Simulation summary

Within B2GP-PLYP-D3(BJ)//ωB97X-D3(BJ), gaseous VH(OEt)3⁻ (triplet, anion of: triethoxohydridovanadium) (remark: the singlet is spin-contaminated, so the true gap is probably about twice this) is found to have a singlet–triplet splitting ΔEST (singlet minus triplet, no ZPE) of 0.54 eV.